| formula | case | functional | remark | NQCC C_Q for ¹⁷O [MHz] |
|---|---|---|---|---|
| amorphous InGaZnO4 | O atom (bonded to 2 In and 1 Ga; 3.97 Å from the defect) at interstitial H (charge -1; as H on metal; nearest metals Zn at 1.7 Å, In at 1.8 Å, Zn at 2.8 Å, In at 2.8 Å and Ga at 2.9 Å) | HSE06 on r²SCAN geometries | such values missed their lab check; a learned potential made the glass; usually not the lowest form at this charge | 6.04 |